DFT results

In₄AuCu (P4/mmm, no. 123) was studied in r2SCAN (remark: doubtful), where its energy of mixing from AuIn2 and CuIn2 in the Fm-3m structure equals -3.520 meV/atom.
Cu3AuIn8 (Pm-3m) was studied in LDA (remark: doubtful: it includes the strain energy of another functional's geometry), where its energy of mixing from AuIn2 and CuIn2 in the Fm-3m structure equals 1.639 meV/atom.